Computed values

| formula | space group | case | method | remark | result |
|---|---|---|---|---|---|
| Rb2Cs2OAt2 | I4/mmm, #139 | - | optB86b-vdW | doubtful | directionally averaged hole effective mass (harmonic mean) 1.572 mₑ |
| SnCd4Se5 | I4/mmm, #139 | (100) surface, film thickness 8.0 Å | r²SCAN | - | surface energy σ 0.32 J m⁻² |
| VSe2 | P63/mmc | Sb substituting for Se (site 1 of 2), 12.5% Sb | rVV10 | - | density of states within about 0.4 eV of the Fermi energy 0.593 states/eV per atom; spin polarisation in the vicinity of the Fermi level -5.19 %; net spin magnetization integrated over the cell 2.956 μB; maximum spin magnetic moment on a single atom 0.908 μB |
| Al2Cu4Ti3 | P-3m1, #164 | point defect Ga_Al, 1/8 substitution | SevenNet-l3i5 (machine-learned potential) | - | substitutional energy 0.16 eV |
| AlTa4Ge | P4/mcc, #124 | point defect Nb_Ta, 1/16 substitution | HSE | - | density of states within about 0.4 eV of the Fermi energy 0.449 states/eV per atom |
| AlNiPdRh | F-43m, #216 | - | r²SCAN | - | density of states within about 0.2 eV of the Fermi energy 0.980 states/eV per atom; avg. Fermi velocity vF 1.828 10⁵ m/s; spin polarisation in the vicinity of the Fermi level -81.12 %; maximum spin magnetic moment on a single atom 0.813 μB |
| delta3-MoN | - | point defect Cr_Mo (site 1 of 2), 1/16 substitution | HSEsol | - | density of states within about 0.4 eV of the Fermi energy 0.267 states/eV per atom |
| AuAsTe | C2/m, #12 | (100) surface, film thickness 11.5 Å | SCAN+rVV10 | - | density of states within about 0.2 eV of the Fermi energy 0.138 states/eV per atom |
| ZrMo2ReS8 | Pmm2 | - | r²SCAN+D3(BJ) | - | density of states within about 0.4 eV of the Fermi energy 0.388 states/eV per atom |
| LaAu2 | - | (110) film, about 8 Å thick | GGA-PBEsol | - | density of states within about 0.2 eV of the Fermi energy 0.766 states/eV per atom |
| Zn2CdS2Te | P3m1, #156 | - | HSE | - | theoretical widest gap in the density of states around EF 1.207 eV; theoretical E_gap (HOMO-LUMO) 1.207 eV |
| AgBaTeF | P4/nmm, #129 | point defect Zn_Ag, 1/8 substitution | HSE | - | theoretical widest gap in the density of states around EF 1.954 eV; theoretical E_gap (HOMO-LUMO) 0.000 eV |